BiSb5Se9, two-dimensional (2D) nanosheet, uniaxial strain εyy = +0.8%, y in-plane and ⊥ shortest lattice vector by GGA-PBEsol => energy relative to the unstrained structure 0.343 meV per atom, uniaxial stress as force per unit width (positive for tension) 0.519 N/m